DFT results

compound & space group & system & method & static relative permittivity \\
\hline
NaBi2TaO6 & R3 & -3% biaxial strain in the (10-10) plane & DFT (r2SCAN) & 28.6 \\